Within DFT-r2SCAN, Sr3CaTi4O12 (space group Pm) is found to have a r2SCAN electronic dielectric constant of 5.46.

Within DFT-r2SCAN, the (100) facet of Ag$_8$Cd$_{15}$Ga$_8$GeS$_{32}$ (space group No. 1) is found to have a surface energy per unit area of 0.31 J m-2.

BaPdSn3 (space group I4mm) was studied in DFT-r2SCAN, where its ΔE$_f$ equals -0.67 eV per atom.

The (101) surface of Ni4B3 (space group Pnma) was studied in DFT-r2SCAN (remark: on the second side of (101), N next to Ni, H to B and Ni), where its final-state energy for NH$_3$ dissociation onto adjacent sites (r2SCAN) equals -0.97 eV.

Interstitial N in Zr3O (space group R32) was studied in DFT (LDA), where its binding energy E$_b$ of one inserted N atom equals 4.31 eV, its V(host + one N atom) − V(host) equals 0.4 Å³ and its M$_{tot}$(host cell + one N atom) − M$_{tot}$(host cell) equals 0.00 μ_B.

Within r2SCAN+rVV10, magnesium tantalate (space group No. 200) is found to have a magnetic moment of 0.00 Bohr magnetons per atom.

Within r2SCAN+rVV10, against HSE06's band edges, Ga on C's site in C5H7ON3S·3H2O (space group P-1) is found to have a donor transition level below the conduction band minimum of 3.71 eV, an acceptor level above the VBM of 1.86 eV, a depth ΔE of the deepest defect level from the closer of E$_c$ and E$_v$ of 1.86 eV, a peak emission energy E$_{em}$ of the defect of 1.60 eV and a classical capture barrier of 0.85 eV.

La$_{18}$Ni$_{12}$O$_{41}$ (space group No. 8) was studied in DFT-r2SCAN, where its magnetic moment equals 0.00 Bohr magnetons per atom.

Within r2SCAN+rVV10, columbite-type cadmium metatantalate is found to have a density ρ of 8.54 g/cm3, a formation energy ΔE$_{cp}$ relative to the most competing phases of -15 meV per atom and a cohesive energy per atom of 6.69 eV per atom.

The (001) facet of Nb$_5$ZnSb$_2$ (space group No. 140) was studied in DFT-r2SCAN, where its surface energy per unit area equals 1.75 J m-2.

Within the study of a defect (r2SCAN, against HSE06's band edges), Cu replacing Mg in Bi$_2$Mg$_4$O$_9$ (space group No. 165) is found to have a mid-gap defect formation energy in the most favourable chemical-potential limit of 0.10 eV.

Within r2SCAN+U, RbFeF$_3$ (space group No. 65) is found to have a volume of 14.5 Å^3/atom.

Within r2SCAN+rVV10, Zr$_2$Sb$_2$H (space group No. 12) is found to have a calculated electronic band gap of 0.00 eV.

Within DFT-r2SCAN, Ca$_{26}$MnF$_{54}$ (space group No. 225) is found to have a ΔE$_f$ of -4.21 eV per atom.

Within r2SCAN+rVV10, PN5S3F2 (space group R3m) is found to have a K$_0$ of 12 GPa.

Within r2SCAN+rVV10, Ti4N (space group Cmmm) is found to have a magnetic moment of 0.00 Bohr magnetons per atom.